At the a mean-field microkinetic model on optB88-vdW//rev-vdW-DF2 (worse than guessing on published processes) level, thermal-mode ALD of NiSi, step 1 Ni(CO)4, step 2 SiH2Cl2, on the NiSi(111) growth surface with both Ni and Si in the terminating layer (doses: 10 Pa for 2 s then 100 Pa for 10 s, with 5 s purges) (remark: this model missed its lab check; growth from the precursor alone may be false; the model has no sink for the precursor's carbon, so any that stays limits growth; unlimited, CVD-like growth from an endless supply of gas, off the film's composition, with solid C favoured) shows a net growth per cycle of nickel at a deposition temperature of 300 °C of 0.92 atoms/nm², a net growth per cycle of silicon at a deposition temperature of 300 °C of 0.00 atoms/nm², a net growth per cycle of nickel at a deposition temperature of 400 °C of 25 atoms/nm² and a net growth per cycle of silicon at a deposition temperature of 400 °C of 0.00 atoms/nm². According to a mean-field microkinetic model on optB88-vdW//rev-vdW-DF2 (worse than guessing on published processes), thermal ALD of Ni2Si on Ni-terminated δ-Ni2Si(100) (axes b < a < c) from Ni(CH2CHCH2)Cp, then SiHCl3, then H2 (doses: 10 Pa for 2 s then 100 Pa for 10 s then 100 Pa for 10 s, with 5 s purges) (remark: this model missed its lab check; growth from the precursor alone may be false; the precursor already loosens a ligand as it lands; the model has no sink for the precursor's carbon, so any that stays limits growth; some by-products' volatility is assumed; self-limited growth; the amount may depend on the film's assumed reach) has a net growth per cycle of nickel at a deposition temperature of 200 °C of 1.9 atoms/nm², a net growth per cycle of silicon at a deposition temperature of 200 °C of 0.95 atoms/nm², a net growth per cycle of nickel at a deposition temperature of 300 °C of 3.2 atoms/nm², a net growth per cycle of silicon at a deposition temperature of 300 °C of 1.6 atoms/nm², a net growth per cycle of nickel at a deposition temperature of 400 °C of 3.0 atoms/nm² and a net growth per cycle of silicon at a deposition temperature of 400 °C of 1.5 atoms/nm². At the a mean-field microkinetic model on r2SCAN+rVV10//rev-vdW-DF2 (worse than guessing on published processes) level, a thermal ALD recipe for NiSi2 that doses Ni(Me-amd)2 and then SiH2I2 onto the Si-terminated NiSi2(111) substrate (doses: 10 Pa for 2 s then 100 Pa for 10 s, with 5 s purges, Me-amd: N,N'-dimethylacetamidinate) (remark: this model missed its lab check; growth from the precursor alone may be false; the precursor already loosens a ligand as it lands; the model has no sink for the precursor's carbon, so any that stays limits growth; saturation is unsure, as dense layers rebuild the surface; no growth of NiSi2, with solid Si3N4 favoured; that may be false, as this functional puts deposition too far uphill) shows a net growth per cycle of nickel at a deposition temperature of 100 °C of 0.00 atoms/nm² and a net growth per cycle of silicon at a deposition temperature of 100 °C of 0.00 atoms/nm².